Computed values

When S substituting for N (next to 3 Ta and 3 Ti) in Ti2TaW2N5 in P3m1 (1 in 20) is calculated with SG4, the mean density of states in a window of roughly ±0.4 eV centred on E_F is 0.420 states/eV per atom.